Calculated properties

| crystal | system | functional | remark | result |
|---|---|---|---|---|
| pair of neutral P and Cl atoms in vacuum | pair potential normalized to the Coulomb repulsion of the bare nuclei, lowest electronic state obtained | scalar-relativistic r2SCAN | not checked against measurements | Coulomb screening factor for atoms 1.6 Å apart -0.000107; Coulomb screening factor for atoms 1.8 Å apart -0.00145 |
| the gas-phase ion-pair formation e⁻ + RuHCl2 → RuCl2⁺ + H⁻ + e⁻ | - | ωB97M-V//ωB97X-D3(BJ) | not checked against measurements | 0 K thermochemical threshold energy 11.26 eV |